First-principles data

| crystal | case | method | remark | result |
|---|---|---|---|---|
| alpha-cristobalite SiO2 (101) surface, single silanol coverage 4.9 /nm² | reaction O-Mg(C5H5)* + NH3 → O-Mg(NH2)* + CpH (co-reactant's ligand exchange; following O-H* + MgCp2 → O-Mg(C5H5)* + CpH; the grafted Mg is bonded to one O and one OH of the surface), 1.63 nm² cell | HSE06-D3(BJ)//r2SCAN+rVV10 | not checked against measurements | pre-reaction adsorption energy, negative when bound -1.08 eV; reaction energy from separated reactants to separated products, best site found 1.17 eV |
| Cl-terminated Si(100)-(2×1), one Cl per dimer atom | etch step (*Ge)(*Si)(*SiCl)SiCl + HCl(g) → (*Ge)(*Si)SiCl2 + *SiHCl (HCl breaking the Si-Si dimer bond; Ge in place of one of the site's Si neighbours), 1.18 nm² cell | r2SCAN+rVV10 | not checked against measurements | binding energy of the reactant on the surface before reaction (negative if bound) -0.15 eV; ΔE_rxn (separated reactants → product) -0.12 eV |
| clean Ge(001)-(2×1) capped with a single atomic layer of Si | reaction SiHCl3(g) → SiHCl2* + Cl* (dissociative adsorption; the two halves go to facing atoms of two dimer rows) at whichever two nearby dimer atoms give the lowest path (bare Si and bare Si), 2.56 nm² cell | RPBE//r2SCAN+rVV10 | not checked against measurements | pre-reaction adsorption energy, negative when bound 0.46 eV; reaction energy ΔE, separated reactants → product -0.97 eV; reaction energy for the lowest-energy site found, from separated reactants to product -1.50 eV |